First-principles data

- gas-phase reaction Sn(NEt2)2 → Sn(NHEt)(NEt2) + C2H4: r2SCAN-D4//PBE0-D3(BJ) (remark: not checked against measurements) one-step enthalpic barrier at 298 K 239.7 kJ/mol
- gas-phase reaction SiH2Me2 → SiMe2 + H2: PBE0-D3(BJ) (remark: the same calculation in ωB97M-V missed its lab check) one-step enthalpic barrier at 298 K 262.5 kJ/mol, one-step entropy change on activation at 298 K and 1 bar 6 J/(mol K)
- gas-phase reaction WOF4 + NH3 → WOF3(NH2) + HF: PBE0-D3(BJ) (remark: not checked against measurements; the barrier from the reactants' complex may be much higher) apparent enthalpy barrier of the single step at 298 K, relative to infinitely separated reactants 72.0 kJ/mol, activation entropy at 298 K and 1 bar for a single step, relative to separated reactants -145 J/(mol K)
- the gas-phase reaction WEt6 + NH3 → WEt5(NH2) + C2H6: CCSD(T)//PBE0-D3(BJ) (remark: not checked against measurements; the barrier from the reactants' complex may be much higher) apparent enthalpy barrier of the single step at 298 K, relative to infinitely separated reactants 73.7 kJ/mol
- gas-phase reaction SiH2I2 + CH3OH → SiHI2OCH3 + H2: r2SCAN-D4//ωB97X-D3(BJ) (remark: the same calculation in ωB97M-V missed its lab check on activation energies) 298 K activation enthalpy for the singlet channel measured from the separated-reactant asymptote 99.4 kJ/mol
- gas-phase reaction GeEtCl3 → GeHCl3 + C2H4: ωB97M-V//PBE0-D3(BJ) (remark: not checked against measurements) one-step enthalpic barrier at 298 K 360.7 kJ/mol, single-step barrier height in Gibbs free energy at 298 K and 1 bar 365 kJ/mol, single-step barrier height in Gibbs free energy at 500 K and 1 bar 368 kJ/mol, single-step barrier height in Gibbs free energy at 700 K and 1 bar 370 kJ/mol
- gas-phase reaction GaEt3 + H2S → GaEt2(SH) + C2H6: CCSD(T)//PBE0-D3(BJ) (remark: not checked against measurements; the barrier from the reactants' complex may be much higher) apparent enthalpy barrier of the single step at 298 K, relative to infinitely separated reactants 41.6 kJ/mol
- the gas-phase abstraction Ru(PhEt)(chd) + OH → Ru(cyclo[C(CHCH3)CHCHCHCHCH])(chd) + H2O, PhEt: ethylbenzene, chd: 1,3-cyclohexadiene: ωB97M-V//ωB97X-D3(BJ) (remark: this method missed its lab check on activation energies) Δ‡H at 298 K (doublet PES, referenced to separated reactants) -54.9 kJ/mol